Computed values

monoclinic hafnium oxide (P2_1/c), Co interstitial defect (Co(i)), charge +1, spin 1, about Ci symmetry, nucleus: O with 4 Hf at 2.17 to 2.27 Å, 2.61 Å from the atom with the most spin, mean of 2 alike
functional: r²SCAN on HSE06 geometries
quadrupole coupling eQVzz/h of ¹⁷O: 1.15 MHz
net spin on the atom (in its Voronoi cell): 0.021 electrons